r²SCAN predicts that orthorhombic SrMn<sub>2</sub>B<sub>6</sub> (Immm) has a magnetic moment of 0.0 μB per atom.
r²SCAN gives hexagonal SrPt<sub>2</sub>Si (P6<sub>2</sub>22) an elastic constant (C11) of 170 GPa, an elastic constant (C12) of 90.8 GPa, an elastic constant (C13) of 103 GPa, an elastic constant (C33) of 147 GPa and an elastic constant (C44) of 49.7 GPa.
r²SCAN gives rhombohedral Ba<sub>2</sub>Pd<sub>3</sub>In (R-3m) a reflectance (450 nm) of 44 %, a reflectance (550 nm) of 47 %, a reflectance (633 nm) of 45 % and a reflectance (650 nm) of 45 %.
r²SCAN gives CaAg2Ga4 (C2/m) a field gradient Vzz (Ga) of 3.27 ×10²¹ V/m², a field gradient's asymmetry (Ga) of 0.49, a quadrupole coupling size (Ga) of 13.5 MHz and a highest NQR line (Ga) of 7.03 MHz.
HSE predicts that FrLa(SeO4)2 (P-3) has a calculated least direct gap of 6.15 eV, a calculated band gap with spin-orbit coupling of 6.09 eV and a calculated least direct gap with spin-orbit coupling of 6.09 eV.
r2SCAN+rVV10 gives monoclinic K<sub>2</sub>HfCl<sub>6</sub> (potassium hexachlorohafnate(IV)) (P2<sub>1</sub>/c) a mean Bader basin volume (K) of 21.2 Å³, a mean Bader basin volume (Hf) of 11.3 Å³ and a mean Bader basin volume (Cl) of 32.0 Å³.
r2SCAN+rVV10 predicts that hcp Kr (P63/mmc) has an energy above hull of 0.0 meV/atom, a cohesive energy of 0.14 eV/atom and a density of 3.21 g/cm³. Experimentally, Kr (fcc, Fm-3m) has a cohesive energy of 11.2 kJ/mol (extrapolated to 0 K). Experimentally, Kr (solid, Fm-3m) has a density of 3.09 g/cm³ (solidified gas).
r²SCAN predicts that hexagonal Sc<sub>2</sub>MnFe<sub>3</sub> (P6<sub>3</sub>/mmc) has a formation energy of -0.1 eV per atom.
r2SCAN+rVV10 predicts that rhombohedral Rb<sub>3</sub>SnBr<sub>6</sub> (R-3) has a band centre from the valence band top (filled shells, Br 4p) of -2.37 eV.
r²SCAN gives Y2Au5Al8Si2 (Cmmm) a states at the Fermi level of 0.34 per eV per atom.
r²SCAN gives Ti4IrN2 (Cmcm) an elastic constant (C11) of 446 GPa, an elastic constant (C12) of 154 GPa, an elastic constant (C13) of 125 GPa, an elastic constant (C22) of 395 GPa, an elastic constant (C23) of 160 GPa and an elastic constant (C33) of 378 GPa.
r²SCAN predicts that trigonal YCuSe<sub>2</sub> (P3m1) has an electron mass (in the ab plane) of 0.57 m_e and an electron mass (along c) of 2.4 m_e.
r²SCAN predicts that orthorhombic La<sub>2</sub>Al (Pnma) has a permittivity at 633 nm (ε1) of -5.5 and a permittivity at 633 nm (ε2) of 27.
r2SCAN+U+rVV10 predicts that monoclinic BiMn<sub>2</sub>I<sub>8</sub> (C2/m) has a band centre from the valence band top (filled shells, I 5p) of -1.55 eV.
r²SCAN gives Y4CoNi3 (Pmm2) a log moment slope with log volume of 1.53 and a hydrostatic bulk modulus of 71.6 GPa.
r²SCAN gives monoclinic Y<sub>2</sub>Ni<sub>2</sub>Ga (C2/c) a states at the Fermi level per eV per atom of its element (Y 4d) of 0.76, a states at the Fermi level per eV per atom of its element (Ni 3d) of 0.49, a states at the Fermi level per eV per atom of its element (Ga 4s) of 0.030 and a states at the Fermi level per eV per atom of its element (Ga 4p) of 0.64.
r2SCAN+U predicts that monoclinic Na<sub>3</sub>PuBr<sub>7</sub> (Cm) has a calculated band gap of 0.9 eV.
r²SCAN gives orthorhombic Pd<sub>2</sub>Pt<sub>5</sub>Bi (Pbam) a plasma frequency of 3.36 eV, a rms Fermi velocity of 2.82 ×10⁵ m/s, a resistivity times mean free path of 13.9 ×10⁻¹⁶ Ω m², a lowest plasma frequency of 3.04 eV, a highest plasma frequency of 3.61 eV and a resistivity times mean free path along best axis of 13.2 ×10⁻¹⁶ Ω m².
r²SCAN predicts that Ca2In (P63/mmc) has a shear modulus of 14.2 GPa, a Young's modulus of 36.9 GPa, a Poisson ratio of 0.30, a density of 3.40 g/cm³, a hydrostatic bulk modulus of 30.4 GPa and a universal anisotropy index of 0.64.
HSE predicts that triclinic GaV<sub>2</sub>O<sub>5</sub> (P-1) has a sizes of the largest moments within atomic spheres (V) of 1.51 μB.
r2SCAN+U gives TlMnAlF6 (P312) a volume of 16 Å³ per atom.
r²SCAN gives hexagonal Tb<sub>5</sub>Si<sub>3</sub>B (P6<sub>3</sub>/mcm) a reflectance (450 nm) of 43 %, a reflectance (550 nm) of 44 %, a reflectance (633 nm) of 46 % and a reflectance (650 nm) of 46 %.
r²SCAN predicts that orthorhombic K<sub>3</sub>Cu<sub>3</sub>Th<sub>2</sub>S<sub>7</sub> (Cmcm) has a mean Bader basin volume (K) of 20.8 Å³, a mean Bader basin volume (Cu) of 13.7 Å³, a mean Bader basin volume (Th) of 20.5 Å³ and a mean Bader basin volume (S) of 30.1 Å³.
r²SCAN predicts that tetragonal Cm<sub>3</sub>Si<sub>6</sub>N<sub>11</sub> (P4bm) has a volume of 12 Å³ per atom.
r²SCAN gives rhombohedral CaLa<sub>2</sub>BiO<sub>6</sub> (R3) a largest spin moment within a sphere of 0.17 μB.
r²SCAN gives trigonal Ba<sub>2</sub>IF<sub>3</sub> (P-3m1) an electrons per atom (filled shells, Ba 5p) of 5.9, a band centre from the valence band top (filled shells, Ba 5p) of -10.77 eV, an electrons per atom (filled shells, I 5p) of 5.7, a band centre from the valence band top (filled shells, I 5p) of -0.86 eV, an electrons per atom (filled shells, F 2p) of 5.8 and a band centre from the valence band top (filled shells, F 2p) of -2.90 eV.
r²SCAN gives orthorhombic Mg<sub>3</sub>RhSn (Cmcm) a plasma frequency of 4.42 eV, a rms Fermi velocity of 5.99 ×10⁵ m/s, a resistivity times mean free path of 16.5 ×10⁻¹⁶ Ω m², a lowest plasma frequency of 3.65 eV, a highest plasma frequency of 4.98 eV and a resistivity times mean free path along best axis of 13.2 ×10⁻¹⁶ Ω m².
r2SCAN+U shifted to the HSE06 gap gives CaCoGe2O6 (C2/c) an onset of direct absorption at 1 per μm of 4.39 eV, a calculated onset above band gap of 1.00 eV, an onset of direct absorption at 10 per μm of 5.30 eV, a direct absorption at 589 nm of 0.00 per μm and an efficiency of an ideal solar cell 0.5 μm thick by direct absorption of 0.1 %.
r²SCAN predicts that NdCu9Sn4 intermetallic (I4/mcm, no. 140) has a states at the Fermi level per eV per atom of its element (Nd 5d) of 0.66, a states at the Fermi level per eV per atom of its element (Cu 3d) of 0.063, a states at the Fermi level per eV per atom of its element (Sn 5s) of 0.045 and a states at the Fermi level per eV per atom of its element (Sn 5p) of 0.26.
r2SCAN+rVV10 predicts that monoclinic TlAgZrTe<sub>3</sub> (P2<sub>1</sub>/m) has a volume of 30 Å³ per atom.
r²SCAN predicts that orthorhombic ZrVIr (Imma) has a reflectance (450 nm) of 57 %, a reflectance (550 nm) of 57 %, a reflectance (633 nm) of 60 % and a reflectance (650 nm) of 59 %.
r²SCAN predicts that orthorhombic Hf<sub>2</sub>Zn<sub>3</sub>In<sub>3</sub> (Pmmm) has a field gradient Vzz (Hf) of -2.86 ×10²¹ V/m², a field gradient's asymmetry (Hf) of 0.43, a quadrupole coupling size (Hf) of 233 MHz and a highest NQR line (Hf) of 49.0 MHz.